First-principles data

| formula | space group | case | theory | remark | result | measured |
|---|---|---|---|---|---|---|
| CrNiCsF6 | Imma | - | PBE+U | - | unit-cell edge length a 7.376 Å; lattice constant b 7.418 Å; length of lattice vector c 10.49 Å | - |
| LiF2H | R-3m | - | revPBE+D3(BJ) | - | cell volume per atom 8.8 Å³ per atom | - |
| RhCrNaO4 | Imma | - | PBE+U | - | unit-cell edge length a 6.143 Å; lattice constant b 6.310 Å; length of lattice vector c 8.684 Å | - |
| ordered Ge0.25Si0.75O2 | P3 | - | HSE06@PBE | - | theoretical bandgap energy 6.64 eV | - |
| ZrSi6C4Ge3 | R3m | - | PET-OMAD-S (machine-learned potential) | - | cell volume per atom 14.2 Å³ per atom | - |
| Sn2Ge2SSe7 | Cm | +2% uniaxial strain along [001] | revPBE+D3(BJ) | doubtful: the gap is so narrow that the bands may be crossed or inverted | theoretical minimum vertical band gap 0.160 eV | - |
| zinc-blende GaP | - | +2% biaxial strain in the (110) plane | DFT-PBEsol | - | crystal density 4.044 g/cc; mean nearest-neighbor separation 2.366 Å; shortest Ga–neighbor distance in the first coordination shell 2.366 Å; d_max from Ga to its first coordination shell 2.389 Å; lattice strain Δd/d0 of the (110) planes -0.992 % | unstrained GaP (F-43m): density = 4.13 g/cm³ (theoretical density) |
| Ni3Ir | Pmm2 | - | DFT (LDA) | - | net magnetic moment μ 0.32 μB per atom | - |